Computed values

Task: estimate the rev-vdW-DF2 result for the band of the skeletal bend at CH bonded to two C and Mg (mixed with the bend of CH bonded to two C and Mg; the higher in wavenumber of 2 such; 2 modes per cell) at the reacting site after the step O-SiMe3* + MgCp2 → O-Mg(C5H5)* + Si(C5H5)Me3 (earlier: SiMe3(NMe2) binds at O-H and loses NMe2 as HNMe2) on α-cristobalite SiO2(101) with a single-silanol density of 4.9 nm⁻² (1.6 nm² cell) (remark: such values missed their lab check in r2SCAN+rVV10; the product may have lower forms).
Answer: harmonic wavenumber (intensity-weighted mean) 839 cm-1